{"compound": "nickel selenide", "system": "2D form", "method": "GGA-PBE", "density of states within about 0.2 eV of the Fermi energy [states/eV per atom]": 1.261}
{"compound": "tungsten diselenide", "space_group": "P6_3/mmc, #194", "system": "at the lattice parameters of WS2", "measured": "unstrained WSe2 (P63/mmc): band gap = 1.2 eV (indirect)", "method": "rVV10", "calculated energy gap [eV]": 0.66}
{"compound": "In2B4N5As", "space_group": "Cm", "method": "r²SCAN", "calculated energy gap [eV]": 0.00}
{"compound": "Mo3HfS8", "space_group": "P-6m2, #187", "method": "GFN1-xTB (tight binding)", "remark": "doubtful: it relaxed to a cell whose proportions differ from the given one's by over 8%", "incompressibility [GPa]": 52}
{"compound": "ordered MoS1.5Se0.5", "space_group": "P3m1, #156", "system": "+3% axial strain in the [1-100] direction", "method": "HSEsol", "remark": "doubtful: it includes the strain energy of another functional's geometry", "E_strained − E_unstrained [meV/atom]": 16.09}
{"compound": "ordered Ba0.5Ca0.5MnBi2", "space_group": "P4mm, #99", "system": "(100)-plane biaxial strain: +2%", "method": "GGA-PBEsol", "remark": "not the ground state", "atomic volume [Å^3/atom]": 29.1}
{"compound": "TiNi2AuZn2", "space_group": "P4mm, #99", "system": "(100)-plane biaxial strain: -2.4%", "method": "GGA-PBE", "atomic volume [Å^3/atom]": 13.8}
{"compound": "ordered Pb3P0.5As1.5", "space_group": "R-3m, #166", "method": "GGA-PBEsol", "remark": "doubtful", "density of states at the Fermi energy [states/eV per atom]": 0.150}